Crystal, Case, Method, Remark, Result
gaseous NbCl5(CO), name: carbonylpentachloroniobium, ωB97M-V//ωB97X-D3(BJ), -, "E(cation//cation) − E(cation//neutral) -0.95 eV; ΔE_relax (anion, neutral geometry → anion geometry) -0.45 eV"
gaseous Mg(allyl), name: (allyl)magnesium, ωB97M-V//ωB97X-D3(BJ), -, "E(cation//cation) − E(cation//neutral) -0.20 eV; ΔE_relax (anion, neutral geometry → anion geometry) -0.16 eV"
gaseous TaOCl, name: chlorooxotantalum, ωB97M-V//ωB97X-D3(BJ), a ground state's spin is unsure; spin-contaminated; lacks the spin-orbit correction, "E(cation//cation) − E(cation//neutral) -0.16 eV; ΔE_relax (anion, neutral geometry → anion geometry) -0.16 eV"
gaseous HfCl2(NH2)2, name: diamidodichlorohafnium, ωB97M-V//ωB97X-D3(BJ), -, E(cation//cation) − E(cation//neutral) -0.73 eV
gaseous PHF2, name: difluorophosphine, ωB97M-V//ωB97X-D3(BJ), -, E(cation//cation) − E(cation//neutral) -0.56 eV
gaseous ScH(OMe)2, name: hydridodimethoxoscandium, ωB97M-V//ωB97X-D3(BJ), -, "E(cation//cation) − E(cation//neutral) -0.71 eV; ΔE_relax (anion, neutral geometry → anion geometry) -0.16 eV"
gaseous Ga(GeH3)Cl2, name: dichloro(germyl)gallium, ωB97M-V//ωB97X-D3(BJ), -, "E(cation//cation) − E(cation//neutral) -0.80 eV; ΔE_relax (anion, neutral geometry → anion geometry) -1.18 eV"
gaseous HfCl4(NHMe2), name: tetrachloro(dimethylamine)hafnium, ωB97M-V//ωB97X-D3(BJ), -, "ΔE for relaxation of the cation from the neutral geometry to a weakly bound fragment complex -1.79 eV; ΔE_relax (anion, neutral geometry → anion geometry) -0.46 eV"
gaseous TiMeCl, name: chloro(methyl)titanium, ωB97M-V//ωB97X-D3(BJ), -, E(cation//cation) − E(cation//neutral) -0.26 eV
gaseous SbFCl2, name: dichlorofluoroantimony, ωB97M-V//ωB97X-D3(BJ), -, "E(cation//cation) − E(cation//neutral) -0.30 eV; ΔE_relax (anion, neutral geometry → anion geometry) -1.46 eV"
gaseous WH2F, name: fluorodihydridotungsten, ωB97M-V//ωB97X-D3(BJ), -, "E(cation//cation) − E(cation//neutral) -0.22 eV; ΔE_relax (anion, neutral geometry → anion geometry) -0.45 eV"
gaseous LuCl2, name: lutetium dichloride, ωB97M-V//ωB97X-D3(BJ), -, "E(cation//cation) − E(cation//neutral) -0.13 eV; ΔE_relax (anion, neutral geometry → anion geometry) -0.19 eV"
gaseous BCl(NMe2), name: chloro(dimethylamido)boron, ωB97M-V//ωB97X-D3(BJ), -, "E(cation//cation) − E(cation//neutral) -1.48 eV; ΔE_relax (anion, neutral geometry → anion geometry) -0.43 eV"
gaseous Mo(C4H6)(CO)3, name: (butadiene)tricarbonylmolybdenum, ωB97M-V//ωB97X-D3(BJ), -, "E(cation//cation) − E(cation//neutral) -0.34 eV; ΔE_relax (anion, neutral geometry → anion geometry) -0.27 eV"
gaseous AlH2(OH), name: dihydrido(hydroxo)aluminium, ωB97M-V//ωB97X-D3(BJ), -, E(cation//cation) − E(cation//neutral) -0.55 eV
gaseous SeMe(SiH3), name: methyl(silyl)selenium, ωB97M-V//ωB97X-D3(BJ), -, E(cation//cation) − E(cation//neutral) -0.21 eV
gaseous SeBr4, name: selenium tetrabromide, ωB97M-V//ωB97X-D3(BJ), -, "energy change on relaxation and rearrangement of the cation after vertical ionization -1.04 eV; ΔE_relax (anion, neutral geometry → anion geometry) -1.19 eV"
gaseous Ge(O)Me2, name: dimethyloxogermanium, ωB97M-V//ωB97X-D3(BJ), -, E(cation//cation) − E(cation//neutral) -0.34 eV
gaseous LaMeCl2, name: dichloro(methyl)lanthanum, ωB97M-V//ωB97X-D3(BJ), -, "E(cation//cation) − E(cation//neutral) -0.83 eV; ΔE_relax (anion, neutral geometry → anion geometry) -0.08 eV"
gaseous B(CH2Ph)Cl2, name: (benzyl)dichloroborane, ωB97M-V//ωB97X-D3(BJ), -, E(cation//cation) − E(cation//neutral) -0.23 eV
gaseous Te(tBu), name: (tert-butyl)tellurium, ωB97M-V//ωB97X-D3(BJ), -, "E(cation//cation) − E(cation//neutral) -0.04 eV; ΔE_relax (anion, neutral geometry → anion geometry) -0.04 eV"
gaseous GeH2F, name: fluorogermyl radical, ωB97M-V//ωB97X-D3(BJ), -, "E(cation//cation) − E(cation//neutral) -1.07 eV; ΔE_relax (anion, neutral geometry → anion geometry) -0.65 eV"
gaseous GaMe(OEt), name: ethoxo(methyl)gallium, ωB97M-V//ωB97X-D3(BJ), -, "E(cation//cation) − E(cation//neutral) -1.18 eV; ΔE_relax (anion, neutral geometry → anion geometry) -0.40 eV"
gaseous WO2(NEtMe)2, name: bis(ethylmethylamido)dioxotungsten, ωB97M-V//ωB97X-D3(BJ), -, E(cation//cation) − E(cation//neutral) -0.24 eV